DFT results

r²SCAN gives GeO2:Al ([Al] = 10^16 cm⁻³, growth temperature 950 °C, anion share 1) (remark: an upper limit) a log10 of the compensating charge per cm³ of 12.

HSE06 defect energies with mass action predicts that WS2, doped with 10^20.7 cm⁻³ Nb, grown at 1100 °C with anion share 0.9 (remark: an upper limit) has a log10 of the compensating charge per cm³ of 12.